First-principles data

Calculations on GeSeS (P21/c) with DD-r2SCANH with spin-orbit coupling yield a DD-r2SCANH minimum direct gap minus fundamental gap of 0.18 eV.
Calculations on AgMgF3 (R-3c) with DD-r2SCANH with spin-orbit coupling yield a DD-r2SCANH minimum direct gap minus fundamental gap of 0.39 eV.
With DD-r2SCANH with spin-orbit coupling, we obtain for Cd2Sn2AsP3 (C2) a DD-r2SCANH minimum direct gap minus fundamental gap of 0.00 eV.
With DD-r2SCANH with spin-orbit coupling, we obtain for BaGe2P2 (P42mc) a DD-r2SCANH minimum direct gap minus fundamental gap of 0.12 eV.
Calculations on AcAlO3 (Pm-3m) with DD-r2SCANH with spin-orbit coupling yield a DD-r2SCANH minimum direct gap minus fundamental gap of 0.00 eV.
Calculations on Ba3SrSb2O9 (P63/m) with DD-r2SCANH with spin-orbit coupling yield a DD-r2SCANH minimum direct gap minus fundamental gap of 0.14 eV.
Calculations on CuZn3InS5 (C2221) with DD-r2SCANH with spin-orbit coupling yield a DD-r2SCANH minimum direct gap minus fundamental gap of 0.00 eV.
Calculations on NaLaFeH6 (F-43m) with DD-r2SCANH with spin-orbit coupling yield a DD-r2SCANH minimum direct gap minus fundamental gap of 0.14 eV.
With DD-r2SCANH with spin-orbit coupling, we obtain for Lu2ZrO5 (C2/c) a DD-r2SCANH minimum direct gap minus fundamental gap of 0.08 eV.
With DD-r2SCANH with spin-orbit coupling, we obtain for La2MoO6 (I41/acd) a DD-r2SCANH minimum direct gap minus fundamental gap of 0.13 eV.
Calculations on Tl2SeS (Fmmm) with DD-r2SCANH with spin-orbit coupling yield a DD-r2SCANH minimum direct gap minus fundamental gap of 0.41 eV.
Calculations on calcium tungstate (P2/c) with DD-r2SCANH with spin-orbit coupling yield a DD-r2SCANH minimum direct gap minus fundamental gap of 0.18 eV.
Calculations on YTa(PO4)2(SO4) (Cc) with DD-r2SCANH with spin-orbit coupling yield a DD-r2SCANH minimum direct gap minus fundamental gap of 0.00 eV.
With DD-r2SCANH with spin-orbit coupling, we obtain for CaSb2O4 (C2/m) a DD-r2SCANH minimum direct gap minus fundamental gap of 0.37 eV.
With DD-r2SCANH, we obtain for boron nitride (P63/mmc) a DD-r2SCANH minimum direct gap minus fundamental gap of 0.75 eV.
Calculations on BaGa2B2O7 (Cmcm) with DD-r2SCANH with spin-orbit coupling yield a DD-r2SCANH minimum direct gap minus fundamental gap of 0.02 eV.